Calculated properties

intermetallic Hf₂RuPdBi₂ (#122) by PET-OMat-S (machine-learned potential) -> shear modulus (Hill average) 46.03 GPa, Young's modulus (Hill average) 121.7 GPa, elastic constant C11 172.6 GPa, elastic constant C12 84.40 GPa, elastic constant C13 82.88 GPa, elastic constant C33 177.7 GPa
L12 NbRh₃ (311) surface, 3.5 Å thick by DFT (r2SCAN) -> surface energy 2.86 J/m2
vanadium silicide V₇Si (#139), (100) facet, 6.3 Å thick by DFT (PBEsol) -> density of states within about 0.2 eV of the Fermi level 1.550 states/eV per atom
ordered AlSb₀.₇₅P₀.₂₅ (#215) by hybrid DFT (HSE06) -> transverse speed of sound in a polycrystal 3.057 km/s, elastic Debye temperature 337.6 K
Cu2ZnSiSTe3 (Cm), Ga substituting for Zn, 1 in 4 by optB88-vdW (remark: doubtful: it includes the strain energy of another functional's geometry) -> substitution energy 0.71 eV
NdPtIn (P-62m), (10-10) surface, 6.5 Å film by DFT (PBEsol) -> surface energy 1.23 J/m2
RhPt6Au (P4/mmm), neutral Au vacancy, 32-atom cell by DFT (PBEsol) -> density of states within about 0.4 eV of the Fermi level 1.461 states/eV per atom
ordered Sn₁.₅Ge₀.₅SiN₄ (#160), N-site C (CN) (next to 2 Si and 2 Sn), on 1 of 16 sublattice sites by optB88-vdW (remark: doubtful: it includes the strain energy of another functional's geometry) -> substitution energy 3.04 eV
cadmium mercury selenide Cd₂HgSe₃ (#146), Cd-site Ga (GaCd) (site 2 of 2), on 1 of 8 sublattice sites by hybrid DFT (HSE06) (remark: doubtful) -> substitution energy 0.80 eV
Ga6PSb5 (P3m1), neutral Sb vacancy (site 2 of 5), 36-atom cell by DFT (r2SCAN) -> mean outward shift of the defect site's first shell of neighbours -0.534 Å, largest shift of a host atom 0.890 Å
Ga₅AlP₄Sb₂ (#25) by DD-RSH-CAM -> calculated widest gap near the Fermi level 1.010 eV, calculated gap between filled and empty levels 1.010 eV
HfZr₄CN₄ (#107), Zr-site Pb (PbZr) (site 3 of 4), on 1 of 20 sublattice sites by DFT (r2SCAN) -> lattice constant a 3.269 Å, lattice constant c 23.16 Å, mean distance from the doped site to its 6 nearest neighbours 2.492 Å, change in volume per atom 1.704 %
orthorhombic InS (Pnnm), W substituting for In, 1 in 16 by DFT (PBEsol) (remark: doubtful: the moment doesn't fit the electron count, so bands are partly filled on this k-mesh) -> net spin moment of the cell 2.113 μB, largest spin moment on one atom 1.098 μB
lanthanum ruthenium gallium carbide La₂Ru₂Ga₂C, film, in (100) orientation,, slab thickness of about 13 Å, indexed in the ordered cell, Ga atoms nearest the surface replaced with In by HSE12s+SOC -> density of states within about 0.2 eV of the Fermi level 0.488 states/eV per atom
intermetallic Ba₂CaAu (#123), Au-site Cu (CuAu), on 1 of 8 sublattice sites by optB88-vdW -> substitution energy 1.49 eV
MgCdZn4S6 (R3), Hg substituting for Cd, 1 in 4 by hybrid DFT (HSE06) -> calculated widest gap near the Fermi level 3.118 eV, calculated gap between filled and empty levels 3.118 eV